Computed values

vacant O site near the boundary between Al2O3 and In0.5Ga0.5As(110) (4.2 Å into the amorphous Al2O3 from interface 2, the lower (110) face of In0.5Ga0.5As against Al2O3, at a site bonded to 3 Al) was studied in DFT (r2SCAN) (remark: one site in one model; shallow levels aren't counted; includes a wider rearrangement of the stack; a lower structure may be missing), where its thermodynamically stable charge state for all Fermi levels in the In0.5Ga0.5As gap equals 2 e.